Calculated properties

Crystal & Case & Functional & Remark & ⁶⁷Zn quadrupolar coupling constant C_Q [MHz] \\
\hline
a-InGaZnO4 obtained at a quenching rate of 3 K ps⁻¹ & Zn atom (bonded to 4 O; 3.81 Å from the defect) at an O vacancy (charge 0; the missing O was bonded to 1 In, 1 Ga and 2 Zn; nearest metals Zn at 1.4 Å, Zn at 1.7 Å, In at 2.3 Å, Ga at 2.7 Å and Ga at 3.1 Å) & HSE06 on r2SCAN geometries & such values missed their lab check; a learned potential made the glass; includes a lasting rearrangement of the glass & 25.3 \\